Computed values

F-substituted OH/Si(111) (one OH atop each outermost Si, 7.8 OH per nm² replaced), removal of one surface atom as SiF2(g), simulation cell with a 1.15 nm² cross-section parallel to the surface by r2SCAN+rVV10 (remark: not checked against measurements; an upper bound) -> E_removal (easiest site found, any ligands from the surface) 5.18 eV
substitutional Ga on the As site near the interface of Al2O3 on cation-terminated In0.5Ga0.5As(001), IF 1, upper cation-terminated (001) In0.5Ga0.5As face against Al2O3, depth 8.0 Å in In0.5Ga0.5As, NN: 2 Ga, 2 In by HSE06 hybrid DFT (remark: one site in one model; shallow levels aren't counted) -> equilibrium trap charge state with the Fermi level at E_v of In0.5Ga0.5As 0.00 e, equilibrium charge state with E_F at the conduction band edge of In0.5Ga0.5As -1 e
bare Ni(111), ordered monolayer of the alkyne C10H18 (R-C≡CH → RCC* + ½ H2, R = octyl), 4.81 molecules per nm², 1 per cell by r2SCAN+rVV10 on rev-vdW-DF2 geometries (remark: not checked against measurements) -> ΔE_rxn per molecule (vs uncoated surface + gas, negative if favourable) -2.60 eV, bare-substrate work function 5.00 eV
amorphous Si3N4 surface terminated with 4.3 NH2 and 4.3 NH per nm², etch step (*N)SiF3 + HF(g) + HF(g) → *NH + HF(g) + SiF4(g) (HF breaking the last Si-N back bond, with a second HF as the proton's relay; once the site has reacted with 2 HF), at the silicon atom originally bound to fluorine at 1.57, 1.58 and 1.59 Å and to nitrogen at 1.68 Å, with the 1.68 Å bond being cleaved, 1.16 nm² slab model by RPBE//r2SCAN+rVV10 (remark: r2SCAN+rVV10 missed its lab check on barriers; a barrierless path may exist; a higher saddle may lie on the way; its edge-sharing tetrahedra may be unusually reactive; one patch of a glass that a learned potential made; one site of one small amorphous model; the by-product is still bonded; the reference surface relaxed to a lower form; the saddle covers only a later part of the step; the saddle covers only part of the step; the surface is metastable, as it has a lower form) -> activation energy of the reverse reaction starting from the adsorbed products 0.59 eV
InMe3 adsorbed on AlN(10-10), with one NH2 on each top Al and one H on each top N, coverage 1.08 per nm², intact by rev-vdW-DF2//r2SCAN+rVV10 (remark: not checked against measurements) -> adsorbate binding energy E_b (more negative = stronger binding) -0.83 eV
Ru2Al3 in I4/mmm, Zn migration by the vacancy mechanism, on Ru's site, paired with a vacancy of Ru by r2SCAN meta-GGA (remark: not checked against measurements; an upper bound; activation energies built on it missed their lab check) -> E_m in the (001) plane 3.37 eV, upper-bound activation energy for migration in three dimensions 6.63 eV, highest saddle-point energy for solute jumps, relative to the most stable solute–vacancy pair 2.27 eV
hydrogen interstitial (H_i) in the vicinity of the interface between HfO2/SiO2 and Si0.75Ge0.25(001) coherently strained to silicon, 0.6 Å into the Si0.75Ge0.25 from interface 1, the upper (001) face of Si0.75Ge0.25 against SiO2, bonded to 2 Si at charge +1, bonded to 1 Si at charge -1 by TASK (remark: one site in one model; its rebonding leaves an atom further out short of a bond; the same calculation in HSE06 missed its lab check) -> defect transition level (+1/-1) above E_V of Si0.75Ge0.25 0.32 eV
a-GaZnO (Ga:Zn = 2:1), Zn atom (bonded to 4 O; 3.41 Å from the defect) at an O vacancy with one H 3.0 Å away (charge -1; as H on metal; the missing O was bonded to 2 Ga and 2 Zn; the metals nearest to the vacant site are Ga at 1.1 Å, Ga at 1.7 Å, Zn at 2.5 Å, Ga at 3.2 Å and Zn at 3.4 Å) by r2SCAN meta-GGA (remark: not checked against measurements; a learned potential made the glass; metals trap two of the electrons; includes a lasting rearrangement of the glass; without the cell's charged background, about 0.2 eV higher per unit of positive charge; with the core hole its sign may differ) -> ΔE_B(Zn 1s, initial state) with respect to the pristine-film Zn average 0.06 eV, Zn 1s BE shift (initial state only, same atom, defective minus pristine) 0.08 eV
zinc-blende BN, vacancy-assisted diffusion of substitutional O on N sites, path: the lowest for long-range travel, charge +2 by DFT (PBEsol) (remark: the pair may not be bound; not checked against measurements) -> activation energy for migration 6.78 eV
Ru in Fm-3m, (111)[1-10] shear loading, all other σ_ij = 0 by RPBE (remark: not checked against measurements; in r2SCAN an instability sets in before the peak) -> γ_eng at τ_peak 21 %
AuAl2 in Fm-3m, Ar migration by the interstitial mechanism, on the way Ar takes a site of Al and pushes that atom out by RPBE + harmonic transition-state theory on rescaled r2SCAN geometries and vibrations (remark: not checked against measurements; one saddle of the network is mostly a move of host atoms, with an assumed prefactor; most of the impurity would be trapped at vacancies, so a measured diffusivity would be lower) -> log₁₀ D (D in m²/s) at 100 °C -9.4, log₁₀ D (D in m²/s) at 400 °C -7.6, log₁₀ D (D in m²/s) at 800 °C -6.8, activation energy for diffusion from the Arrhenius slope at 400 °C 0.29 eV, common logarithm of the diffusion frequency factor D₀ in m²/s at 400 °C -5.4
CF-for-S substitution in a suspended 2H-WS2 monolayer by dielectric-dependent range-separated hybrid r2SCAN (remark: such values missed their lab check) -> (0/-) defect level above the top of the valence band 1.00 eV, (0/-) defect level below the bottom of the conduction band 1.93 eV, defect level ε(0/-1) with respect to the vacuum level -5.43 eV
HfC in Fm-3m, Ga at the Hf position (Ga_Hf) by RPBE on r2SCAN geometries (remark: not checked against measurements) -> heat of solution of gallium (references: bulk Ga and bulk Hf) 5.71 eV
cubic Y2O3 in Ia-3, F on O's site next to N on O's site, charge -1, spin 1/2, about C1 symmetry by r2SCAN on HSE06 geometries (remark: this charge is never the stable one) -> total net spin on fluorine atoms 0.09 electrons, total net spin on nitrogen atoms 0.00 electrons, total net spin on oxygen atoms 0.35 electrons, total net spin on yttrium atoms 0.56 electrons
CoSi in P213, free-standing 3.07 nm thick (100) film, 56 atomic layers, both faces Co/Si-terminated and cut 1.32 Å above the next Co/Si layer, 300 K, current along the less conductive in-plane <100> axis, by projection on atomic spheres by r2SCAN meta-GGA (remark: magnetic here, unlike the bulk, perhaps spuriously; functionals differ widely on its moments) -> layer-resolved ballistic conductance fraction (layer 1 from the top, Si plane) 0.5 %, layer-resolved ballistic conductance fraction (layer 2 from the top, Co plane) 3.2 %, layer-resolved ballistic conductance fraction (layer 3 from the top, Co plane) 3.3 %, layer-resolved ballistic conductance fraction (layer 4 from the top, Si plane) 0.1 %, layer-resolved ballistic conductance fraction (layer 5 from the top, Si plane) 0.1 %, layer-resolved ballistic conductance fraction (layer 6 from the top, Co plane) 2.4 %
AlCpI2 adsorbed on Al/Cu-terminated θ-CuAl2(101) by rev-vdW-DF2 (remark: this method missed its lab check) -> adsorption energy ΔE_ads (exothermic negative) -1.96 eV, E_f (vs. Al(s), CH4(g), HI(g), H2(g)) 1.92 eV
gaseous YCl3(PMe3), name: trichloro(trimethylphosphine)yttrium by G0W0@ωB97X-D3(BJ)//ωB97X-D3(BJ) (remark: not checked against measurements) -> E_B of occupied level 13 (numbered from the HOMO, degenerate levels grouped) 23.5 eV, E_B of occupied level 14 (numbered from the HOMO, degenerate levels grouped) 23.5 eV, E_B of occupied level 15 (numbered from the HOMO, degenerate levels grouped) 25.3 eV, E_B of occupied level 16 (numbered from the HOMO, degenerate levels grouped) 32.7 eV
splitting of surface-bound CH3CH2OH into surface-bound CH2CH2OH and H on the iridium (111) surface already carrying 1.9 ethylcyclopentadienyl ligands per square nanometer, 1.61 nm² of surface per periodic cell by RPBE//rev-vdW-DF2 -> activation energy (E_a) relative to the adsorbed reactant state 1.42 eV, E_a of the reverse step, with the products adsorbed apart as the reference 1.19 eV
ordered Hf0.5Zr0.5O2 in Pc, defect pair of F at the O position and W at the Hf position (F_O–W_Hf), polar orthorhombic phase, Hf and Zr in alternate (001) planes, charge -1, spin 1, on the O site with 2 Hf and 1 Zr at a mean 2.11 Å, about C1 symmetry, nucleus: W with 5 O at 2.05 to 2.25 Å, 1 F at 2.32 Å and 1 Zr at 2.81 Å, part of the defect and with the most spin by DD-PBE0 on HSE06 geometries (remark: transition-metal guests' couplings missed their lab check; the orbital term is left out, and may be large; the isotropic part lacks core polarization) -> ¹⁸³W anisotropic HFCC (A∥ − A_iso)/2 7.86 MHz
bare Ag(111), ordered monolayer of the alkyne C20H38 (R-C≡CH → RCC* + ½ H2, R = octadecyl), 5.56 molecules per nm², 2 per cell by BEEF-vdW on rev-vdW-DF2 geometries (remark: not checked against measurements) -> ΔE_rxn per molecule (vs uncoated surface + gas, negative if favourable) -0.79 eV, bare-substrate work function 4.65 eV
the reaction TaH2(NH3)Cp2* → TaH2(NH2)Cp2* + H* on N-terminated ε-TaN(10-11) by harmonic transition-state theory on r2SCAN+rVV10//rev-vdW-DF2 (remark: the same calculation in rev-vdW-DF2 missed its lab check on barriers; an adsorbate's ring lies on the surface, and has nearly left its metal; the saddle is mainly another motion than the bond's breaking) -> log10 of the rate constant of the forward reaction in s⁻¹ at 200 °C -1.1, log10 of the rate constant of the forward reaction in s⁻¹ at 300 °C 1.5, log10 of the rate constant of the forward reaction in s⁻¹ at 400 °C 3.5
ferroelectric o-phase (Pca21) Hf0.5Zr0.5O2 (001) layer between two grounded O-terminated IrO2 (100) contacts, 8 cation planes thick, ordered alloy, rutile IrO2 strained to fit the film, abrupt single-domain model, polarization counted from cubic fluorite, with 1 O removed for each outermost cation at its top interface, polarized toward the top interface, planes counted from the interface that the polarization points away from by r2SCAN+rVV10 (remark: not checked against measurements; some inner layers became tetragonal or distorted; an electrode reconstructed) -> N(E_F) in cation plane 7 0.0039 per eV per cation, N(E_F) in cation plane 8 0.076 per eV per cation
monoclinic ZrO2 in P21/c, defect pair of Hf at the Zr position and Nb at the Zr position (Hf_Zr–Nb_Zr), charge -1, spin 1, about C1 symmetry, nucleus: Zr with 7 O at 2.07 to 2.26 Å, 3.43 Å from the atom with the most spin by DD-PBE0 on HSE06 geometries (remark: not checked against measurements) -> quadrupole interaction constant eQV_zz/h for zirconium-91 -20.6 MHz
reaction H2O* + O* → 2 OH* on Al/Co-terminated CoAl(110) precovered with 6.6 AlCl per nm², 0.91 nm² of surface per periodic cell by harmonic transition-state theory on optB88-vdW//rev-vdW-DF2 (remark: the same calculation in rev-vdW-DF2 missed its lab check on clean surfaces' barriers; an adsorbed state may be short-lived) -> log10(k_f/s⁻¹) at 200 °C, per site at unit coverages 11.3, log10(k_f/s⁻¹) at 300 °C, per site at unit coverages 11.5, log10(k_f/s⁻¹) at 400 °C, per site at unit coverages 11.5
a-In–Ga–Zn–O with cation ratio In:Ga:Zn = 1:2:1, Zn atom (bonded to 4 O; 3.46 Å from the defect) at an O vacancy holding one H (charge +1; as H on metal; the missing O was bonded to 1 In, 1 Ga and 1 Zn; nearest metals Ga at 1.8 Å, Zn at 2.3 Å, In at 2.6 Å, Ga at 3.2 Å and Zn at 3.3 Å) by HSE06 on r2SCAN geometries (remark: such values missed their lab check; a learned potential made the glass; the sign means little, as η is near 1) -> ⁶⁷Zn NQCC (C_Q) -20.3 MHz
polar Pca2₁ phase of Hf0.5Zr0.5O2 with 6.25 cat.% Y and 6.25 cat.% Ta, (001) film, equibiaxial strain -2%, one SQS realization (Hf14Zr14Y2Ta2O64), lowest unconstrained path found for polarization switching in 32 f.u. by HSE06 on r2SCAN+rVV10 geometries -> theoretical bandgap energy (at the transition state) 5.39 eV
gaseous tricarbonyl(nitrosyl)cobalt (Co(CO)3(NO)), N atom (bonded to O and Co), molecule in isolation by all-electron r2SCAN ΔSCF on r2SCAN+rVV10 geometries -> XPS chemical shift of N 1s vs. N bonded to 3 H in NH3(g) 2.96 eV
AlAs, Al monovacancy (V_Al), N↑ − N↓ equivalent to 1 μB at q = -2 and 0 μB at q = -3 by DD-r2SCAN (remark: such values missed their lab check) -> lattice relaxation energy in charge state -2, starting from the relaxed structure of charge state -3 0.30 eV, Huang-Rhys parameter for charge state -2, from the relaxed geometry of charge state -3 18, effective vibrational quantum ħΩ at charge -2 along the generalized coordinate Q between charge states -2 and -3 16 meV, lattice relaxation energy in charge state -3, starting from the relaxed structure of charge state -2 0.36 eV, Huang-Rhys parameter for charge state -3, from the relaxed geometry of charge state -2 22, effective vibrational quantum ħΩ at charge -3 along the generalized coordinate Q between charge states -2 and -3 16 meV
gaseous AsH(OiPr)2, name: diisopropoxyarsine by B2GP-PLYP-D3(BJ)//ωB97X-D3(BJ) (remark: not checked against measurements) -> vertical IE 9.50 eV, ionization energy (adiabatic) 8.49 eV, AEA 0.05 eV, vertical photodetachment energy of the anion 2.01 eV
amorphous phase of TiO2, one N2 molecule, at the bottleneck in one periodic cell, closest contact 2.17 Å between N of the gas and O of the glass, opening centred 1.57 Å from the nearest atom of the undisturbed structure by transition-state theory on r2SCAN+rVV10 (remark: not checked against measurements; a learned potential made the glass; bonds of the glass change; the gas only turns or shifts at the saddle; the barrier is only a lower bound for its path; a lower path may be missing; uncertain by an order of magnitude or more; a real film may be far more permeable) -> log_10 of the 25 °C dilute-gas permeability through that cell, expressed in mol s⁻¹ m⁻¹ Pa⁻¹ -89.4, log_10 of the 200 °C dilute-gas permeability through that cell, expressed in mol s⁻¹ m⁻¹ Pa⁻¹ -62.1, log_10 of the 400 °C dilute-gas permeability through that cell, expressed in mol s⁻¹ m⁻¹ Pa⁻¹ -48.2
AlSc in Pm-3m, Sn diffusion by exchange with a vacancy, from substitutional Sn on the Sc sublattice plus an Sc vacancy, the most stable pair having Sn on an Al site by optB86b-vdW on r2SCAN geometries (remark: not checked against measurements; may not be converged with the cell's size; the host rearranges differently round the pair and the lone vacancy) -> binding energy of the solute–vacancy pair (positive values mean binding) 0.57 eV
In2O3 (amorphous), O atom (of those within 4 Å) whose 1s level changes most at an O vacancy holding one H (charge +1) by r2SCAN ΔSCF (remark: not checked against measurements; a learned potential made the glass; some sites include a lasting rearrangement of the glass) -> O 1s XPS BE shift variability between sites (1 SD, n = 21) 0.31 eV